{"formula": "Ba2CuZn4Ge3", "sg": "P-4m2", "xc": "HSE06 hybrid DFT", "electronic density of states near the Fermi level (within about 0.4 eV) [states/eV per atom]": 0.287}
{"formula": "ordered MnCo2Si0.5Ge0.5", "sg": "P4/mmm, no. 123", "case": "1/1 superlattice", "xc": "mBEEF", "electronic density of states near the Fermi level (within about 0.4 eV) [states/eV per atom]": 0.313, "spin polarization around the Fermi energy [%]": 85.64, "maximum site-projected spin moment [Bohr magnetons]": 3.302}
{"formula": "tricopper silicide (Cu3Si)", "sg": "Pmmn, no. 59", "xc": "r2SCAN meta-GGA", "electronic density of states near the Fermi level (within about 0.4 eV) [states/eV per atom]": 0.251}
{"formula": "niobium sulfide (Nb2S3)", "sg": "P21/m, no. 11", "xc": "DFT (PBEsol)", "remark": "doubtful: the cell's symmetry or starting geometry may have kept it from a lower structure", "electronic density of states near the Fermi level (within about 0.4 eV) [states/eV per atom]": 0.463}
{"formula": "ordered Hf0.5Zr0.5Ge", "sg": "P21/m, no. 11", "case": "4/4 superlattice", "xc": "DFT (PBEsol)", "electronic density of states near the Fermi level (within about 0.4 eV) [states/eV per atom]": 0.290}
{"formula": "hafnium silicide (Hf3Si)", "sg": "Pm-3n, no. 223", "xc": "DFT-LDA", "electronic density of states near the Fermi level (within about 0.4 eV) [states/eV per atom]": 1.087}
{"formula": "TiTe", "sg": "P-6m2", "xc": "DFT-LDA", "electronic density of states near the Fermi level (within about 0.4 eV) [states/eV per atom]": 0.616}
{"formula": "intermetallic MoCr2", "sg": "Fd-3m, no. 227", "xc": "DFT-LDA", "electronic density of states near the Fermi level (within about 0.4 eV) [states/eV per atom]": 1.375}
{"formula": "CaRhSi", "sg": "P4/nmm", "xc": "WC", "electronic density of states near the Fermi level (within about 0.4 eV) [states/eV per atom]": 0.537}
{"formula": "intermetallic TiCrMn", "sg": "I4mm, no. 107", "xc": "DFT (PBEsol)", "electronic density of states near the Fermi level (within about 0.4 eV) [states/eV per atom]": 0.634}
{"formula": "BCCoSc", "sg": "Pmm2, no. 25", "case": "1/1 superlattice", "xc": "HSE06 hybrid DFT", "electronic density of states near the Fermi level (within about 0.4 eV) [states/eV per atom]": 0.321, "G_VRH [GPa]": 48.24, "polycrystalline Young's modulus (Hill) [GPa]": 132.0, "Hill-averaged Poisson ratio": 0.369, "isotropic aggregate V_P [km/s]": 6.969, "polycrystalline shear wave velocity [km/s]": 3.178}
{"formula": "intermetallic Co2Ag", "sg": "I4/mmm, no. 139", "xc": "OFR2", "electronic density of states near the Fermi level (within about 0.4 eV) [states/eV per atom]": 0.806, "spin polarization around the Fermi energy [%]": -61.88, "maximum site-projected spin moment [Bohr magnetons]": 1.680}
{"formula": "dicobalt carbide (Co2C)", "sg": "Pnnm, no. 58", "xc": "vdW-DF", "electronic density of states near the Fermi level (within about 0.4 eV) [states/eV per atom]": 1.040}
{"formula": "hafnium titanium nitride (Hf2TiN)", "sg": "Cmmm, no. 65", "xc": "DFT-LDA", "electronic density of states near the Fermi level (within about 0.4 eV) [states/eV per atom]": 0.590}
{"formula": "LaRuGe", "sg": "P4/nmm", "xc": "AM05", "electronic density of states near the Fermi level (within about 0.4 eV) [states/eV per atom]": 0.701}
{"formula": "CeCuOS", "sg": "P4/nmm", "xc": "SCAN+rVV10", "electronic density of states near the Fermi level (within about 0.4 eV) [states/eV per atom]": 0.515, "spin polarization around the Fermi energy [%]": 97.79, "maximum site-projected spin moment [Bohr magnetons]": 0.868}
{"formula": "A15 V3Ga", "sg": "Pm-3n", "xc": "AM05", "electronic density of states near the Fermi level (within about 0.4 eV) [states/eV per atom]": 1.476}
{"formula": "AsPRu3", "sg": "P3m1, no. 156", "case": "1/1 superlattice", "xc": "LAK", "electronic density of states near the Fermi level (within about 0.4 eV) [states/eV per atom]": 0.563}
{"formula": "intermetallic IrSn2", "sg": "Fm-3m, no. 225", "xc": "DFT (PBEsol)", "electronic density of states near the Fermi level (within about 0.4 eV) [states/eV per atom]": 0.435}
{"formula": "ordered Ni3Si0.5Ge0.5", "sg": "R-3m, no. 166", "case": "2/2 superlattice", "xc": "SCAN+rVV10", "electronic density of states near the Fermi level (within about 0.4 eV) [states/eV per atom]": 0.619}
{"formula": "intermetallic PdPtIn3Ga", "sg": "Pma2, no. 28", "case": "2/2 superlattice", "xc": "DFT (PBEsol)", "remark": "doubtful", "electronic density of states near the Fermi level (within about 0.4 eV) [states/eV per atom]": 0.377}
{"formula": "molybdenum diarsenide (MoAs2)", "sg": "Cmc21, no. 36", "xc": "OFR2", "electronic density of states near the Fermi level (within about 0.4 eV) [states/eV per atom]": 0.262}
{"formula": "CNO2Ti4", "sg": "P4/mmm, no. 123", "case": "2/2 superlattice", "xc": "LAK", "electronic density of states near the Fermi level (within about 0.4 eV) [states/eV per atom]": 0.498}
{"formula": "intermetallic Ta5Cu", "sg": "P4/mmm, no. 123", "xc": "r2SCAN meta-GGA", "electronic density of states near the Fermi level (within about 0.4 eV) [states/eV per atom]": 0.987}
{"formula": "BaSrNi2Zn2Si2Ge2", "sg": "C222", "case": "1 + 1 superlattice", "xc": "r²SCAN+rVV10", "electronic density of states near the Fermi level (within about 0.4 eV) [states/eV per atom]": 0.356}
{"formula": "Hf2Si4TaW4Zr", "sg": "Amm2, no. 38", "case": "1/1 superlattice", "xc": "HSE06 hybrid DFT", "electronic density of states near the Fermi level (within about 0.4 eV) [states/eV per atom]": 0.510}
{"formula": "B2 Mo0.5W0.5", "case": "1/1 superlattice", "xc": "DFT (PBEsol)", "electronic density of states near the Fermi level (within about 0.4 eV) [states/eV per atom]": 0.538, "G_VRH [GPa]": 144.0, "polycrystalline Young's modulus (Hill) [GPa]": 373.0, "Hill-averaged Poisson ratio": 0.295, "isotropic aggregate V_P [km/s]": 5.749, "polycrystalline shear wave velocity [km/s]": 3.099}
{"formula": "COTi2", "sg": "P4/mmm, no. 123", "xc": "DFT (PBEsol)", "electronic density of states near the Fermi level (within about 0.4 eV) [states/eV per atom]": 0.445}
{"formula": "ordered Hf0.5Ti0.5Fe4Zn", "sg": "P-4m2, no. 115", "case": "1/1 superlattice", "xc": "v2-sregTM", "remark": "doubtful", "electronic density of states near the Fermi level (within about 0.4 eV) [states/eV per atom]": 0.710, "spin polarization around the Fermi energy [%]": -13.79}
{"formula": "intermetallic MoPdPt", "sg": "Cmme, no. 67", "case": "2/2 superlattice", "xc": "WC", "electronic density of states near the Fermi level (within about 0.4 eV) [states/eV per atom]": 0.754}
{"formula": "orthorhombic platinum monosilicide", "sg": "Pnma, no. 62", "xc": "DFT (PBEsol)", "electronic density of states near the Fermi level (within about 0.4 eV) [states/eV per atom]": 0.239}
{"formula": "ordered Ta0.5Nb0.5Co2", "sg": "F-43m, no. 216", "case": "1/1 superlattice", "xc": "AM05", "electronic density of states near the Fermi level (within about 0.4 eV) [states/eV per atom]": 1.457}